DFT results

Within HSEsol, a sheet of Ga$_{4}$Al$_{2}$Se$_{3}$S$_{3}$ (remark: doubtful: it includes the strain energy of another functional's geometry) is found to have a mixing energy relative to isostructural Ga$_{2}$SeS and Al$_{2}$SeS sheets of 1.050 meV atom⁻¹.